When CoCrP2 (P2_1/m) is calculated with PBEsol, the unit-cell parameter a is 5.154 Å, the b is 3.068 Å, the c is 5.776 Å, the density is 6.286 g/cm3, the mean distance to the closest neighbouring atom is 2.239 Å and the angle β between the conventional lattice vectors a and c is 90.44 degrees. We ran r2SCAN on a Te dopant on a Zn site (Te(Zn)) in Zn2PN3 (Cm) (sublattice concentration 1/12) and found that its unit-cell parameter a is 5.542 Å, its b is 9.466 Å, its c is 4.968 Å, its doped-site bond distance d_avg, averaged over the 4 nearest neighbours is 2.366 Å and its volume change per atom is 3.982 %.